First-principles data

## In₂GaAl₂B₃P₈ in P222, no. 16
DFT-PBEsol results
hole conductivity effective mass (directional harmonic mean): 0.255 m0
energy of mixing ΔE_mix (reference states: Ga₃Al₂B₃P₈ and In₃Al₂B₃P₈, both in space group P222): 10.51 meV per atom

## CsFeI3 in C2/m
DFT (r2SCAN) results
hole conductivity effective mass (directional harmonic mean): 1.680 m0
G_VRH: 4.30 GPa
Young's modulus (Voigt–Reuss–Hill average): 11.11 GPa
maximum phonon frequency at Γ (simulation cell): 263.4 1/cm
largest on-site spin moment: 3.481 μ_B
Poisson's ratio from the Hill-averaged bulk and shear moduli: 0.291

## SnZrO₃ in R3̄, no. 148, isolated sheet, 2 monolayers
TASK results
hole conductivity effective mass (directional harmonic mean): 0.793 m0

## Ba₂Sn₃O₈ in C2/m, no. 12
DFT (r2SCAN) results
hole conductivity effective mass (directional harmonic mean): 2.171 m0

## Sc₂In₃GaN₆ in C2/m, no. 12
EV93 results
remark: doubtful
hole conductivity effective mass (directional harmonic mean): 0.495 m0

## Sr₂ZrSnO₆ in P2₁/c, no. 14
DFT-PBEsol results
remark: doubtful
hole conductivity effective mass (directional harmonic mean): 2.496 m0

## Cd₆S₂Se₃Te in P31m, no. 157
rSCAN results
hole conductivity effective mass (directional harmonic mean): 0.283 m0

## USb₂O₆ in C2/m, no. 12
rVV10 results
hole conductivity effective mass (directional harmonic mean): 1.030 m0

## CdCl2 in R-3m, sheet, 5 layers
DFT (LDA) results
remark: doubtful
hole conductivity effective mass (directional harmonic mean): 4.636 m0

## Cs₃TaO₄ in I4̄2m, no. 121
TM results
hole conductivity effective mass (directional harmonic mean): 2.845 m0

## Ca₂MgPAs in Cmc2₁, no. 36
r²SCAN+rVV10 results
hole conductivity effective mass (directional harmonic mean): 2.215 m0

## LiLuS₂ in I4₁/amd, no. 141
DFT (r2SCAN) results
hole conductivity effective mass (directional harmonic mean): 0.566 m0
G_VRH: 45.11 GPa
Young's modulus (Voigt–Reuss–Hill average): 109.5 GPa
elastic constant C11: 172.1 GPa
elastic constant C12: 34.03 GPa
elastic constant C13: 28.06 GPa

## AgAuCl4 in C2/c
r²SCAN+D3(BJ) results
hole conductivity effective mass (directional harmonic mean): 1.367 m0

## CuTeSeCl in P2₁/c, no. 14, isolated sheet, 2 monolayers
rVV10 results
hole conductivity effective mass (directional harmonic mean): 0.893 m0

## TiBrCl in Cm, no. 8
rev-vdW-DF2 results
remark: doubtful: it relaxed to a cell whose proportions differ from the given one's by over 8%
hole conductivity effective mass (directional harmonic mean): 1.071 m0
energy of mixing ΔE_mix (reference states: TiCl₂ and TiBr₂, both in space group R3m): 6.847 meV per atom

## Zr₃Pd₂Pt₂As₄ in Fmm2, no. 42
DFT-PBEsol results
hole conductivity effective mass (directional harmonic mean): 0.501 m0
energy of mixing ΔE_mix (reference states: Zr₃Pt₄As₄ and Zr₃Pd₄As₄, both in space group I4̄2m): 0.331 meV per atom

## ordered RbNaCuSb₀.₅P₀.₅ in Pm, no. 6
hybrid DFT (HSE06) results
hole conductivity effective mass (directional harmonic mean): 0.412 m0

## Mo2S3Te in Pmc21
rVV10 results
hole conductivity effective mass (directional harmonic mean): 1.011 m0
G_VRH: 31.70 GPa
Young's modulus (Voigt–Reuss–Hill average): 78.60 GPa
Poisson's ratio from the Hill-averaged bulk and shear moduli: 0.240

## Rb2SbF5 in Cmcm
r²SCAN+D4 results
remark: doubtful
hole conductivity effective mass (directional harmonic mean): 7.238 m0

## MgTeMoO₆ in P2₁2₁2, no. 18, isolated sheet, 1-layer-thick film
DFT (r2SCAN) results
hole conductivity effective mass (directional harmonic mean): 2.819 m0

## ordered Mg₀.₄Cd₀.₆S₀.₄Se₀.₆ in Cm, no. 8
MS-B86bl results
hole conductivity effective mass (directional harmonic mean): 0.595 m0

## 1T-CaI₂, isolated sheet, 2 monolayers
DFT (LDA) results
hole conductivity effective mass (directional harmonic mean): 3.553 m0

## Ca₂MgS₃ in P3̄m1, no. 164
DFT-PBEsol results
hole conductivity effective mass (directional harmonic mean): 0.502 m0
G_VRH: 42.49 GPa
Young's modulus (Voigt–Reuss–Hill average): 105.0 GPa
elastic constant C11: 119.1 GPa
elastic constant C12: 38.43 GPa

## SrY₂Te₄ in Cmcm, no. 63
DFT-PBEsol results
remark: doubtful: the gap is so narrow that the bands may be inverted
hole conductivity effective mass (directional harmonic mean): 0.375 m0

## Lu₂CCl₂ in R3̄m, no. 166, isolated sheet, 1-layer-thick film
PBEsol+D3(BJ) results
hole conductivity effective mass (directional harmonic mean): 0.673 m0

## Ag₃Bi₃ZrS₈ in R3̄m, no. 166
mBEEF results
hole conductivity effective mass (directional harmonic mean): 0.260 m0

## YSiTe₃ in P3̄1m, no. 162
r²SCAN+rVV10 results
hole conductivity effective mass (directional harmonic mean): 0.356 m0

## Cs₂GeBr₅I in I4mm, no. 107
DFT-PBEsol results
remark: doubtful: the gap is so narrow that the bands may be inverted
hole conductivity effective mass (directional harmonic mean): 0.776 m0

## ordered GeMgSe₁.₅Te₀.₅ in Cm, no. 8
DFT (r2SCAN) results
hole conductivity effective mass (directional harmonic mean): 0.275 m0
optical transition energy (median): 3.211 eV

## ordered Ga₀.₂Al₀.₈P₀.₈Sb₀.₂ in C2, no. 5
DFT (r2SCAN) results
hole conductivity effective mass (directional harmonic mean): 0.382 m0

## SrMnF₆ in R3̄m, no. 166
DFT-PBEsol results
remark: doubtful
hole conductivity effective mass (directional harmonic mean): 4.964 m0

## Bi₅As₃Se₁₂ in Pm, no. 6
DFT-PBEsol results
remark: doubtful: it relaxed to a cell whose proportions differ from the given one's by over 8%
hole conductivity effective mass (directional harmonic mean): 0.794 m0
energy of mixing ΔE_mix (reference states: Bi₂Se₃ and As₂Se₃, both in space group Pnma): 29.03 meV per atom